- Ta2Ga2Al (C2/c): DFT (r2SCAN) nearest-neighbour Ga–Al distance 2.51 angstrom, NN Ga–Ga separation 2.51 angstrom, nearest-neighbour Ta–Ga distance 2.71 angstrom
- CoRhAl₂ intermetallic (Fm3̄m, #225): DFT (r2SCAN) nearest-neighbour Co–Al distance 2.53 angstrom, nearest-neighbour Rh–Al distance 2.53 angstrom
- CsK(SH)2 (Pm): r2SCAN+rVV10 nearest-neighbour H–S distance 1.35 angstrom, nearest-neighbour K–S distance 3.38 angstrom, nearest-neighbour Cs–S distance 3.39 angstrom
- CsPbAcSe3 (P21/m): r2SCAN+rVV10 nearest-neighbour Pb–Se distance 2.74 angstrom, nearest-neighbour Ac–Se distance 3.06 angstrom, nearest-neighbour Cs–Se distance 3.61 angstrom
- barium strontium calcium sulfide (BaSr₂CaS₄) (P2/m, #10): r2SCAN+rVV10 nearest-neighbour Sr–S distance 2.96 angstrom, nearest-neighbour Ca–S distance 2.97 angstrom, nearest-neighbour Ba–S distance 3.08 angstrom
- V₂Mn₂Fe₂GeSi (P4̄m2, #115): DFT (r2SCAN) nearest-neighbour Fe–Si distance 2.42 angstrom, nearest-neighbour V–Fe distance 2.42 angstrom, nearest-neighbour V–Mn distance 2.42 angstrom, nearest-neighbour Mn–Ge distance 2.45 angstrom
- WMo₂Te₂S₄ (P3m1, #156): r2SCAN+rVV10 nearest-neighbour Mo–S distance 2.43 angstrom, nearest-neighbour W–S distance 2.43 angstrom, nearest-neighbour Mo–Te distance 2.68 angstrom
- NiPd₂Cu₃ intermetallic (P4/mmm, #123): DFT (r2SCAN) nearest-neighbour Ni–Cu distance 2.44 angstrom, nearest-neighbour Pd–Cu distance 2.58 angstrom